PbSi5C3Ge3 [#156] by DFT-PBE -> calculated bandgap 0.00 eV
PbCaZrTiO6 [#216] by DFT-PBEsol -> calculated bandgap 2.50 eV